First-principles data

Calculations on an In atom (bonded to 5 O at 2.07 to 2.20 Å) in amorphous In2O3 (undefected host, quenched structure no. 7) with HSE06 on r2SCAN geometries (remark: such values missed their lab check, which had only other elements; a learned potential made the glass) yield a quadrupole coupling C_Q of ¹¹⁵In of 82 MHz.
With HSE06 on r2SCAN geometries, we obtain for an In atom (bonded to 6 O at 2.08 to 2.55 Å) in In-Zn-O in the amorphous phase (In:Zn at. ratio 5:1) (undefected host, quenched structure no. 4) (remark: such values missed their lab check, which had only other elements; a learned potential made the glass) a quadrupole coupling C_Q of ¹¹⁵In of -212 MHz.
With HSE06 on r2SCAN geometries, we obtain for an In atom (bonded to 5 O; to 6 O without the defect; 2.88 Å from the defect) at interstitial H (charge -1; as H on metal; nearest metals In at 1.8 Å, In at 1.9 Å, In at 2.9 Å, In at 3.2 Å and In at 3.3 Å) in In-Ga-O in the amorphous phase (In:Ga at. ratio 3:1) (remark: such values missed their lab check, which had only other elements; a learned potential made the glass; usually not the lowest form at this charge) a quadrupole coupling C_Q of ¹¹⁵In of -210 MHz.
Calculations on an In atom (bonded to 5 O; 2.93 Å from the defect) at an O vacancy (charge +2; the missing O was bonded to 3 In and 1 Zn; nearest metals In at 2.5 Å, In at 2.6 Å, Zn at 2.7 Å, In at 2.9 Å and In at 3.4 Å) in amorphous In-Ga-Zn-O (In:Ga:Zn = 3:1:1) with DFT (r2SCAN) (remark: such values missed their lab check, which had only other elements; a learned potential made the glass) yield a quadrupole coupling C_Q of ¹¹⁵In of 377 MHz and a field-gradient asymmetry η of 0.31.
With DFT (r2SCAN), we obtain for an In atom (bonded to 6 O at 2.03 to 2.45 Å) in amorphous In-Ga-Zn-O (In:Ga:Zn = 2:1:3) (undefected host, quenched structure no. 4) (remark: such values missed their lab check, which had only other elements; a learned potential made the glass) a quadrupole coupling C_Q of ¹¹⁵In of -330 MHz and a field-gradient asymmetry η of 0.17.
Calculations on an In atom (bonded to 5 O at 2.11 to 2.17 Å) in In-Zn-O in the amorphous phase (In:Zn at. ratio 2:1) (undefected host, quenched structure no. 7) with HSE06 on r2SCAN geometries (remark: such values missed their lab check, which had only other elements; a learned potential made the glass) yield a quadrupole coupling C_Q of ¹¹⁵In of 191 MHz.
Calculations on an In atom (bonded to 5 O at 2.05 to 2.34 Å) in amorphous In-Ga-Zn-O (In:Ga:Zn = 1:3:2) (undefected host, quenched structure no. 6) with HSE06 on r2SCAN geometries (remark: such values missed their lab check, which had only other elements; a learned potential made the glass) yield a quadrupole coupling C_Q of ¹¹⁵In of -258 MHz.
Calculations on an In atom (bonded to 6 O at 2.04 to 2.24 Å) in amorphous In-Ga-Zn-O (In:Ga:Zn = 2:1:2) (undefected host, quenched structure no. 6) with DFT (r2SCAN) (remark: such values missed their lab check, which had only other elements; a learned potential made the glass) yield a quadrupole coupling C_Q of ¹¹⁵In of -206 MHz and a field-gradient asymmetry η of 0.50.
Calculations on an In atom (bonded to 6 O; 3.62 Å from the defect) at an O vacancy (charge +2; the missing O was bonded to 2 In and 2 Zn; nearest metals Zn at 2.1 Å, In at 2.3 Å, Zn at 2.5 Å, In at 3.0 Å and In at 3.6 Å) in In-Zn-O in the amorphous phase (In:Zn at. ratio 1:1) with HSE06 on r2SCAN geometries (remark: such values missed their lab check, which had only other elements; a learned potential made the glass; includes a lasting rearrangement of the glass) yield a quadrupole coupling C_Q of ¹¹⁵In of 231 MHz.
Calculations on an In atom (bonded to 5 O; 3.91 Å from the defect) at an O vacancy with one H 4.4 Å away (charge +1; as H on metal; the missing O was bonded to 1 In and 2 Ga; the metals nearest to the vacant site are Ga at 2.1 Å, Ga at 2.5 Å, In at 2.7 Å, In at 3.1 Å and Ga at 3.2 Å) in In-Ga-O in the amorphous phase (In:Ga at. ratio 2:1) with HSE06 on r2SCAN geometries (remark: such values missed their lab check, which had only other elements; a learned potential made the glass) yield a quadrupole coupling C_Q of ¹¹⁵In of 226 MHz.
Calculations on an In atom (bonded to 5 O; 3.81 Å from the defect) at interstitial H (charge -1; as a hydroxyl; nearest metals Ga at 2.4 Å, Ga at 2.5 Å, In at 2.5 Å, Ga at 3.3 Å and Ga at 3.5 Å) in amorphous In-Ga-Zn oxide (In:Ga:Zn = 1:4:1) with DFT (r2SCAN) (remark: such values missed their lab check, which had only other elements; a learned potential made the glass; the structure isn't a minimum in HSE06; metals trap two of the electrons, and in HSE06 such forms are almost never as stable as charge +1; includes a lasting rearrangement of the glass; the sign means little, as η is near 1) yield a quadrupole coupling C_Q of ¹¹⁵In of 169 MHz and a field-gradient asymmetry η of 0.97.
With LAK on r2SCAN geometries, we obtain for an In atom (bonded to 6 O; 2.61 Å from the defect) at interstitial H (charge +1; as a hydroxyl; nearest metals Ga at 2.3 Å, In at 2.6 Å, Ga at 2.7 Å, In at 2.9 Å and In at 2.9 Å) in In-Ga-O in the amorphous phase (In:Ga at. ratio 1:5) (remark: such values missed their lab check, which had only other elements; a learned potential made the glass) a quadrupole coupling C_Q of ¹¹⁵In of -155 MHz.
Calculations on an In atom (bonded to 6 O; 2.74 Å from the defect) at interstitial H (charge +1; as a hydroxyl; nearest metals Zn at 2.2 Å, In at 2.5 Å, In at 2.7 Å, Zn at 2.8 Å and Zn at 2.9 Å) in In-Zn-O in the amorphous phase (In:Zn at. ratio 1:2) with LAK on r2SCAN geometries (remark: such values missed their lab check, which had only other elements; a learned potential made the glass) yield a quadrupole coupling C_Q of ¹¹⁵In of -288 MHz.
Calculations on an In atom (bonded to 6 O at 2.07 to 2.46 Å) (the higher in coupling of 2 such) in amorphous In-Ga-Zn-O (In:Ga:Zn = 10:1:1) (undefected host, quenched structure no. 7) with DFT (r2SCAN) (remark: such values missed their lab check, which had only other elements; a learned potential made the glass) yield a quadrupole coupling C_Q of ¹¹⁵In of -261 MHz and a field-gradient asymmetry η of 0.65.
Calculations on an In atom (bonded to 5 O; 3.51 Å from the defect) at an O vacancy (charge +2; the missing O was bonded to 1 In and 3 Ga; nearest metals Ga at 2.2 Å, Ga at 2.3 Å, Ga at 2.3 Å, In at 2.7 Å and Ga at 3.0 Å) in In-Ga-O in the amorphous phase (In:Ga at. ratio 1:1) with LAK on r2SCAN geometries (remark: such values missed their lab check, which had only other elements; a learned potential made the glass) yield a quadrupole coupling C_Q of ¹¹⁵In of 259 MHz.
Calculations on an In atom (neighbours O at 2.07, 2.13, 2.14, 2.16 and 2.26 Å; nearest metal Zn at 3.09 Å; 3.61 Å from the defect) at interstitial H (charge +1; as a hydroxyl; nearest metals In at 2.5 Å, In at 2.6 Å, Zn at 2.6 Å, In at 2.7 Å and Zn at 2.7 Å) in amorphous In-Ga-Zn-O (In:Ga:Zn = 5:1:3) with HSE06 on r2SCAN geometries (remark: such values missed their lab check, which had only other elements; a learned potential made the glass) yield a quadrupole coupling C_Q of ¹¹⁵In of 282 MHz and a field-gradient asymmetry η of 0.80.
With HSE06 on r2SCAN geometries, we obtain for an In atom (with a share of the trapped electrons; neighbours O at 2.10, 2.25, 2.26 and 2.30 Å; nearest metal In at 2.74 Å; 1.98 Å from the defect) at an O vacancy with one H 3.9 Å away (charge -1; as H on metal; the missing O was bonded to 2 In and 1 Ga; the metals nearest to the vacant site are In at 1.6 Å, In at 2.0 Å, In at 2.9 Å, In at 3.5 Å and Ga at 3.5 Å) in amorphous InGaZnO4 of low density (5.24 g/cm³) (remark: such values missed their lab check, which had only other elements; a learned potential made the glass; metals trap two of the electrons, and in HSE06 such forms are almost never as stable as charge +1) a quadrupole coupling C_Q of ¹¹⁵In of -401 MHz and a field-gradient asymmetry η of 0.33.
With HSE06 on r2SCAN geometries, we obtain for an In atom (neighbours O at 2.05, 2.05, 2.10 and 2.17 Å; nearest metal Ga at 3.22 Å; 2.55 Å from the defect) at an O vacancy (charge +2; the missing O was bonded to 3 In and 1 Zn; nearest metals Zn at 2.4 Å, In at 2.4 Å, In at 2.5 Å, In at 2.7 Å and In at 2.9 Å) in amorphous In-Ga-Zn-O (In:Ga:Zn = 1:3:6) (remark: such values missed their lab check, which had only other elements; a learned potential made the glass; includes a lasting rearrangement of the glass) a quadrupole coupling C_Q of ¹¹⁵In of -251 MHz and a field-gradient asymmetry η of 0.80.
With LAK on r2SCAN geometries, we obtain for an In atom (bonded to 6 O; to 5 O without the defect; 2.96 Å from the defect) at interstitial H (charge -1; as a hydroxyl; nearest metals In at 2.5 Å, In at 2.5 Å, Ga at 2.5 Å, Ga at 2.6 Å and In at 2.6 Å) in amorphous In-Ga oxide (In:Ga = 1:2) (remark: such values missed their lab check, which had only other elements; a learned potential made the glass; metals trap two of the electrons, and in HSE06 such forms are almost never as stable as charge +1) a quadrupole coupling C_Q of ¹¹⁵In of -224 MHz.
Calculations on an In atom (bonded to 5 O; 3.16 Å from the defect) at interstitial H (charge +1; as a hydroxyl; nearest metals Ga at 2.4 Å, In at 2.6 Å, Zn at 2.9 Å, In at 3.1 Å and In at 3.2 Å) in amorphous In-Ga-Zn-O (In:Ga:Zn = 5:1:6) with HSE06 on r2SCAN geometries (remark: such values missed their lab check, which had only other elements; a learned potential made the glass) yield a quadrupole coupling C_Q of ¹¹⁵In of 316 MHz.
Calculations on an In atom (bonded to 6 O; 3.73 Å from the defect) at an O vacancy (charge 0; the missing O was bonded to 2 In and 2 Ga; nearest metals Ga at 1.7 Å, In at 1.9 Å, Ga at 2.6 Å, In at 2.7 Å and Ga at 3.6 Å) in amorphous In-Ga-Zn oxide (In:Ga:Zn = 2:3:1) with DFT (r2SCAN) (remark: such values missed their lab check, which had only other elements; a learned potential made the glass) yield a quadrupole coupling C_Q of ¹¹⁵In of -265 MHz and a field-gradient asymmetry η of 0.89.
Calculations on an In atom (bonded to 5 O; 3.87 Å from the defect) at interstitial H (charge +1; as a hydroxyl; nearest metals In at 2.6 Å, In at 2.6 Å, Ga at 2.6 Å, Ga at 2.7 Å and In at 3.0 Å) in amorphous In-Ga-Zn oxide (In:Ga:Zn = 3:2:1) with LAK on r2SCAN geometries (remark: such values missed their lab check, which had only other elements; a learned potential made the glass) yield a quadrupole coupling C_Q of ¹¹⁵In of 222 MHz.
Calculations on an In atom (bonded to 5 O; 3.98 Å from the defect) at an O vacancy with one H 3.9 Å away (charge -1; as H on metal; the missing O was bonded to 2 Ga and 1 Zn; the metals nearest to the vacant site are Ga at 1.3 Å, Ga at 2.1 Å, In at 2.1 Å, Ga at 3.3 Å and Ga at 3.4 Å) in amorphous In-Ga-Zn-O (In:Ga:Zn = 1:2:1) with LAK on r2SCAN geometries (remark: such values missed their lab check, which had only other elements; a learned potential made the glass; metals trap two of the electrons, and in HSE06 such forms are almost never as stable as charge +1; the sign means little, as η is near 1) yield a quadrupole coupling C_Q of ¹¹⁵In of -74 MHz.